Calculated properties

* amorphous HfO2 with 6.7×10¹⁴ OH/cm², reaction O-H* + Hf(NEtMe)4 → O-Hf(NEtMe)3* + HNEtMe (Hf(NEtMe)4 = tetrakis(ethylmethylamido)hafnium) at a full inhibitor layer of butanethiol (bound by BuSH + OH* → C4H9S* + H2O; 3.3 per nm²), less one molecule per cell,, 1.19 nm² surface unit cell, gas-phase pressure of 10 Pa: transition-state theory on ωB97M-V//r²SCAN+rVV10 (remark: not checked against measurements; one patch of a glass that a learned potential made; with estimated vibrations) common logarithm of the net per-site reaction rate in s⁻¹ at 150 °C, competition from other reactions ignored 4.1, common logarithm of the net per-site reaction rate in s⁻¹ at 250 °C, competition from other reactions ignored 4.0, common logarithm of the net per-site reaction rate in s⁻¹ at 350 °C, competition from other reactions ignored 3.3
* NH2/NH-terminated amorphous Si3N4 (4.3 NH2/nm², 4.3 NH/nm²), MoCl5 adsorbed on a full inhibitor layer of 1,2-ethanedithiol (bound by ethanedithiol + NH2* → C2H5S2* + NH3; 3.4 per nm²), 1.16 nm² periodic slab model: r²SCAN+rVV10 (remark: one patch of a glass that a learned potential made; the reference layer relaxed to a lower form; the slab has a lower form) d_min(Mo_molecule–S_inhibitor) 2.67 Å, height of the precursor Mo atom above the topmost heavy atom of the undisturbed layer 1.9 Å, net Bader charge on the adsorbed molecule -0.20 e
* rhombohedral Sb2Te3 (space group R-3m), P on Sb's site: HSE06 shortest P–Te separation, defect charge 0 2.55 Å, P dopant offset from the lattice site at q = 0 0.40 Å
* gas-phase dissociative electron attachment e⁻ + TMDSO → CH3SiHOSiH(CH3)2⁻ + CH3, parent molecule: 1,1,3,3-tetramethyldisiloxane: PBE0-D3(BJ)//ωB97X-D3(BJ) (remark: not checked against measurements) 0 K thermochemical threshold energy 2.79 eV